Simulation summary

crystal	system	method	remark	Ga 2p core-level shift (CLS) averaged over 16 sites and referenced to the mean Ga binding energy in the defect-free film [eV]	lowest Ga 2p core-level shift among 16 sites, relative to the mean Ga 2p binding energy of the defect-free film [eV]	Ga 2p core-level shift (CLS) from the mean Ga 2p BE of the defect-free film, maximum across 16 sites [eV]	site-to-site variation (1σ) in the Ga 2p core-level shift across 16 sites [eV]	mean Ga 2p core-level binding-energy shift over the 13 sites bonded to 4 O (relative to the Ga mean in the defect-free film) [eV]
melt-quenched amorphous InGaZnO4 (quench rate 3 K/ps)	random atom, defectless	LAK ΔSCF on r²SCAN geometries	not checked against measurements; a learned potential made the glass	-0.07	-0.54	0.41	0.25	-0.11